| Compound | Method | Remark | Site-to-site standard deviation of the H incorporation energy into the vacancy from H2 gas, per H, q = 0 (empty) and q = +1 (filled), E_F at the CBM [eV] | Site-to-site standard deviation of the H incorporation energy into the vacancy from H2 gas, per H, q = +2 (empty) and q = +1 (filled), E_F at the CBM [eV] |
|---|---|---|---|---|
| an O vacancy holding one H in amorphous In-Ga-Sn-Zn oxide (In:Ga:Sn:Zn = 2:1:1:2) | HSE06 hybrid DFT | a learned potential made the glass; not checked against measurements | 0.31 | 0.52 |
| an O vacancy holding one H in amorphous In-Sn-Zn oxide (In:Sn:Zn = 4:1:1) | HSE06 (relaxed in HSE06) | a learned potential made the glass; not checked against measurements | 0.28 | 0.45 |
| O vacancy holding one H in amorphous In-Sn oxide (In:Sn = 9:1) | HSE06 hybrid DFT | a learned potential made the glass; not checked against measurements | 0.29 | 0.34 |
| one H substituting for O in amorphous In-Ga-Sn oxide (In:Ga:Sn = 1:1:1) | DD-PBE0 | a learned potential made the glass; not checked against measurements | 0.53 | 0.33 |